Calculated properties

According to r2SCAN, an O atom (bonded to 1 In and 3 Zn; 3.24 Å from the defect) at interstitial H (charge -1; as a hydroxyl; nearest metals In at 2.5 Å, In at 2.6 Å, In at 2.8 Å, In at 2.9 Å and In at 3.3 Å) in amorphous indium-zinc oxide (1:2 In:Zn) (remark: such values missed their lab check; a learned potential made the glass; metals trap two of the electrons, and in HSE06 such forms are almost never as stable as charge +1; includes a lasting rearrangement of the glass) has a ¹⁷O quadrupolar coupling constant C_Q of -2.98 MHz and an electric-field-gradient (EFG) asymmetry η of 0.87. According to HSE06 on r2SCAN geometries, an O atom (bonded to 3 Ga; 2.89 Å from the defect) at an O vacancy holding two H (charge 0; as two H on metals; the missing O was bonded to 3 Ga; nearest metals Ga at 1.6 Å, Ga at 2.0 Å, Ga at 2.1 Å, Ga at 3.0 Å and Ga at 3.6 Å) in amorphous Ga2O3 (remark: such values missed their lab check; a learned potential made the glass) has a ¹⁷O quadrupolar coupling constant C_Q of 4.94 MHz. According to HSE06 on r2SCAN geometries, an O atom (bonded to 1 In, 1 Ga and 1 Zn; 3.44 Å from the defect) at an O vacancy (charge +2; the missing O was bonded to 1 In, 1 Ga and 2 Zn; nearest metals Zn at 1.5 Å, Ga at 2.3 Å, In at 2.4 Å, Ga at 3.2 Å and Zn at 3.3 Å) in low-density non-crystalline InGaZnO4 (mass density 5.53 g/cm³) (remark: such values missed their lab check; a learned potential made the glass) has a ¹⁷O quadrupolar coupling constant C_Q of 5.88 MHz. At the r2SCAN level, an O atom (bonded to 1 In, 2 Ga and 1 Zn; 3.79 Å from the defect) at interstitial H (charge -1; as H on metal; nearest metals In at 1.7 Å, In at 3.0 Å, Ga at 3.1 Å, Ga at 3.3 Å and Ga at 3.6 Å) in amorphous In-Ga-Zn oxide (In:Ga:Zn = 2:3:1) (remark: such values missed their lab check; a learned potential made the glass; usually not the lowest form at this charge) shows a ¹⁷O quadrupolar coupling constant C_Q of 2.86 MHz and an electric-field-gradient (EFG) asymmetry η of 0.21. According to r2SCAN, an O atom (bonded to 3 Ga; 3.74 Å from the defect) at interstitial H (charge -1; as a hydroxyl; nearest metals Ga at 2.6 Å, Ga at 2.6 Å, Ga at 2.8 Å, Ga at 2.8 Å and In at 3.0 Å) in amorphous indium-gallium oxide (1:5 In:Ga) (remark: such values missed their lab check; a learned potential made the glass; the structure isn't a minimum in HSE06; metals trap two of the electrons, and in HSE06 such forms are almost never as stable as charge +1; includes a lasting rearrangement of the glass) has a ¹⁷O quadrupolar coupling constant C_Q of 6.36 MHz and an electric-field-gradient (EFG) asymmetry η of 0.32. According to HSE06 on r2SCAN geometries, an O atom (bonded to 3 In and 1 Ga at 1.90 to 2.38 Å) in amorphous indium-gallium oxide (1:1 In:Ga) (pristine, quenched model 8) (remark: such values missed their lab check; a learned potential made the glass) has a ¹⁷O quadrupolar coupling constant C_Q of -4.03 MHz. According to HSE06 on r2SCAN geometries, an O atom (bonded to 4 In; 3.95 Å from the defect) at an O vacancy (charge +2; the missing O was bonded to 4 In; nearest metals In at 2.4 Å, In at 2.4 Å, In at 2.6 Å, In at 2.7 Å and In at 3.6 Å) in amorphous indium-zinc oxide (5:1 In:Zn) (remark: such values missed their lab check; a learned potential made the glass) has a ¹⁷O quadrupolar coupling constant C_Q of 2.69 MHz. According to LAK on r2SCAN geometries, an O atom (bonded to 4 Zn; 2.89 Å from the defect) at an O vacancy (charge 0; the missing O was bonded to 1 Ga and 3 Zn; nearest metals Zn at 1.4 Å, Ga at 1.7 Å, Zn at 2.5 Å, Zn at 2.7 Å and Zn at 2.8 Å) in amorphous gallium-zinc oxide (1:2 Ga:Zn) (remark: such values missed their lab check; a learned potential made the glass; the sign means little, as η is near 1) has a ¹⁷O quadrupolar coupling constant C_Q of -2.63 MHz. At the HSE06 on r2SCAN geometries level, an O atom (bonded to 1 In and 2 Ga; 2.82 Å from the defect) at interstitial H (charge -1; as H on metal; nearest metals Ga at 1.6 Å, In at 2.5 Å, Ga at 2.7 Å, Ga at 2.8 Å and In at 3.5 Å) in amorphous indium-gallium oxide (1:2 In:Ga) (remark: such values missed their lab check; a learned potential made the glass; usually not the lowest form at this charge; includes a lasting rearrangement of the glass) shows a ¹⁷O quadrupolar coupling constant C_Q of 5.31 MHz. According to HSE06 on r2SCAN geometries, an O atom (bonded to 3 Ga and 1 Zn; 3.02 Å from the defect) at interstitial H (charge -1; as H on metal; nearest metals Ga at 1.6 Å, Zn at 2.1 Å, In at 2.8 Å, Zn at 3.0 Å and Zn at 3.2 Å) in amorphous phase of In-Ga-Zn-O with 1:2:1 cation stoichiometry (remark: such values missed their lab check; a learned potential made the glass; usually not the lowest form at this charge) has a ¹⁷O quadrupolar coupling constant C_Q of 3.94 MHz. At the r2SCAN level, an O atom (neighbours Ga at 1.97 Å (which has 4 O), Zn at 2.00 Å (5 O), Ga at 2.04 Å (5 O), In at 2.16 Å (6 O); H at 2.25 Å; 2.25 Å from the defect) at interstitial H (charge -1; as H on metal; nearest metals Ga at 1.6 Å, Ga at 1.8 Å, Zn at 2.8 Å, Ga at 3.1 Å and In at 3.2 Å) in amorphous In-Ga-Zn oxide (In:Ga:Zn = 1:4:1) (remark: such values missed their lab check; a learned potential made the glass; usually not the lowest form at this charge) shows a ¹⁷O quadrupolar coupling constant C_Q of 3.13 MHz and an electric-field-gradient (EFG) asymmetry η of 0.35. At the HSE06 on r2SCAN geometries level, an O atom (bonded to 1 In and 2 Ga at 1.89 to 2.08 Å) in amorphous In-Ga-Zn oxide (In:Ga:Zn = 3:2:1) (defect-free, quenched sample 6) (remark: such values missed their lab check; a learned potential made the glass) shows a ¹⁷O quadrupolar coupling constant C_Q of 5.62 MHz. According to LAK on r2SCAN geometries, an O atom (bonded to 4 In; 3.55 Å from the defect) at an O vacancy with one H 2.7 Å away (charge -1; as H on metal; the missing O was bonded to 3 In; the metals nearest to the vacant site are Ga at 1.6 Å, In at 2.1 Å, In at 2.1 Å, In at 2.2 Å and In at 3.9 Å) in amorphous phase of In-Ga-Zn-O with 10:1:1 cation stoichiometry (remark: such values missed their lab check; a learned potential made the glass; it may ionize in a larger cell; metals trap two of the electrons, and in HSE06 such forms are almost never as stable as charge +1) has a ¹⁷O quadrupolar coupling constant C_Q of 2.26 MHz. At the LAK on r2SCAN geometries level, an O atom (bonded to 2 In and 2 Zn; 2.98 Å from the defect) at an O vacancy with one H 2.0 Å away (charge -1; as H on metal; the missing O was bonded to 3 In and 1 Zn; the metals nearest to the vacant site are Zn at 1.5 Å, In at 2.0 Å, In at 2.3 Å, In at 2.8 Å and In at 3.0 Å) in amorphous In-Zn oxide (In:Zn = 1:1) (remark: such values missed their lab check; a learned potential made the glass; it may ionize in a larger cell; metals trap two of the electrons, and in HSE06 such forms are almost never as stable as charge +1) shows a ¹⁷O quadrupolar coupling constant C_Q of 1.97 MHz. At the r2SCAN level, an O atom (bonded to 2 In and 1 Ga; to 3 In and 1 Ga without the defect; 2.49 Å from the defect) at an O vacancy with one H 2.8 Å away (charge -1; as H on metal; the missing O was bonded to 1 In, 1 Ga and 2 Zn; the metals nearest to the vacant site are Ga at 1.5 Å, In at 1.8 Å, Zn at 2.7 Å, Zn at 2.9 Å and Zn at 3.0 Å) in amorphous In-Ga-Zn oxide (In:Ga:Zn = 3:1:2) (remark: such values missed their lab check; a learned potential made the glass; it may ionize in a larger cell; metals trap two of the electrons, and in HSE06 such forms are almost never as stable as charge +1) shows a ¹⁷O quadrupolar coupling constant C_Q of -3.24 MHz and an electric-field-gradient (EFG) asymmetry η of 0.58. At the HSE06 on r2SCAN geometries level, an O atom (bonded to 2 In and 2 Ga; 2.64 Å from the defect) at an O vacancy (charge +2; the missing O was bonded to 2 In and 2 Ga; nearest metals In at 2.1 Å, Ga at 2.2 Å, In at 2.2 Å, Ga at 2.5 Å and Ga at 3.7 Å) in amorphous In-Ga oxide (In:Ga = 2:1) (remark: such values missed their lab check; a learned potential made the glass; the sign means little, as η is near 1) shows a ¹⁷O quadrupolar coupling constant C_Q of 2.68 MHz. According to r2SCAN, an O atom (bonded to 2 In and 3 Zn; to 1 In and 3 Zn without the defect; 3.87 Å from the defect) at an O vacancy holding two H (charge +2; as one H on metal and a hydroxyl; the missing O was bonded to 1 In and 2 Ga; nearest metals Ga at 1.9 Å, Ga at 2.2 Å, In at 2.8 Å, In at 3.4 Å and In at 3.5 Å) in amorphous In-Ga-Zn oxide (In:Ga:Zn = 3:1:1) (remark: such values missed their lab check; a learned potential made the glass) has a ¹⁷O quadrupolar coupling constant C_Q of 3.03 MHz and an electric-field-gradient (EFG) asymmetry η of 0.19. According to LAK on r2SCAN geometries, an O atom (bonded to 4 Zn; 3.03 Å from the defect) at interstitial H (charge -1; as a hydroxyl; nearest metals Zn at 2.4 Å, Zn at 2.6 Å, Zn at 2.7 Å, Zn at 2.9 Å and Zn at 3.0 Å) in amorphous In-Zn oxide (In:Zn = 1:5) (remark: such values missed their lab check; a learned potential made the glass; it may ionize in a larger cell; metals trap two of the electrons, and in HSE06 such forms are almost never as stable as charge +1) has a ¹⁷O quadrupolar coupling constant C_Q of -2.13 MHz. At the HSE06 on r2SCAN geometries level, an O atom (neighbours Zn at 1.95 Å (which has 4 O), Zn at 2.00 Å (4 O), Zn at 2.05 Å (5 O), In at 2.34 Å (5 O); 2.66 Å from the defect) at an O vacancy holding one H (charge -1; as H on metal; the missing O was bonded to 1 In, 1 Ga and 1 Zn; nearest metals Ga at 1.8 Å, Zn at 1.9 Å, Zn at 2.5 Å, In at 2.7 Å and Ga at 3.6 Å) in amorphous In-Ga-Zn oxide (In:Ga:Zn = 2:1:2) (remark: such values missed their lab check; a learned potential made the glass; it may ionize in a larger cell; metals trap two of the electrons, and in HSE06 such forms are almost never as stable as charge +1) shows a ¹⁷O quadrupolar coupling constant C_Q of -3.10 MHz and an electric-field-gradient (EFG) asymmetry η of 0.58. According to r2SCAN, an O atom (bonded to 1 Ga and 2 Zn at 1.81 to 1.91 Å) in amorphous Ga-Zn oxide (Ga:Zn = 1:1) (defect-free, quenched sample 7) (remark: such values missed their lab check; a learned potential made the glass) has a ¹⁷O quadrupolar coupling constant C_Q of 4.77 MHz and an electric-field-gradient (EFG) asymmetry η of 0.62. According to r2SCAN, an O atom (bonded to 2 Ga and 1 Zn; 3.38 Å from the defect) at interstitial H (charge -1; as a hydroxyl; nearest metals Zn at 2.3 Å, Ga at 2.4 Å, Ga at 2.5 Å, Ga at 2.7 Å and Ga at 2.8 Å) in amorphous Ga-Zn oxide (Ga:Zn = 2:1) (remark: such values missed their lab check; a learned potential made the glass; metals trap two of the electrons; includes a lasting rearrangement of the glass) has a ¹⁷O quadrupolar coupling constant C_Q of 5.11 MHz and an electric-field-gradient (EFG) asymmetry η of 0.71. At the HSE06 on r2SCAN geometries level, an O atom (bonded to 1 In and 3 Zn at 1.94 to 2.20 Å) in amorphous indium-zinc oxide (2:1 In:Zn) (pristine, quenched model 7) (remark: such values missed their lab check; a learned potential made the glass) shows a ¹⁷O quadrupolar coupling constant C_Q of 3.92 MHz. According to r2SCAN, an O atom (bonded to 4 In; 3.77 Å from the defect) at interstitial H (charge +1; as a hydroxyl; nearest metals In at 2.4 Å, In at 2.6 Å, In at 2.7 Å, In at 2.9 Å and In at 3.0 Å) in amorphous In2O3 (remark: such values missed their lab check; a learned potential made the glass) has a ¹⁷O quadrupolar coupling constant C_Q of 1.65 MHz and an electric-field-gradient (EFG) asymmetry η of 0.64. According to LAK on r2SCAN geometries, an O atom (bonded to 4 Zn; 3.97 Å from the defect) at interstitial H (charge -1; as a hydroxyl; nearest metals Zn at 2.4 Å, Zn at 2.7 Å, Zn at 2.7 Å, In at 2.8 Å and In at 2.9 Å) in amorphous indium-zinc oxide (1:3 In:Zn) (remark: such values missed their lab check; a learned potential made the glass; it may ionize in a larger cell; metals trap two of the electrons, and in HSE06 such forms are almost never as stable as charge +1; includes a lasting rearrangement of the glass) has a ¹⁷O quadrupolar coupling constant C_Q of -1.51 MHz.